Computed values

| Compound | Case | Method | Remark | Result |
|---|---|---|---|---|
| N on O's site in amorphous In-Ga oxide (In:Ga = 1:5) | at an O site originally bonded to Ga at 1.83 Å, Ga at 1.95 Å, Ga at 1.95 Å | HSE06 | a learned potential made the glass; not checked against measurements, and a related check on crystals missed; a single hole may be bound too weakly; one site in one model | (+1/0) donor level below the conduction band 1.05 eV; (0/-1) acceptor level below the conduction band 0.49 eV; (+1/0) donor level above the valence band 2.09 eV; (0/-1) acceptor level above the valence band 2.64 eV |
| C on B's site beside C on N's site in free-standing monolayer h-BN | - | r²SCAN+rVV10 + SOC | the conduction band edge is a weakly bound state; such values missed their lab check | (+1/0) donor level below the conduction band 5.56 eV |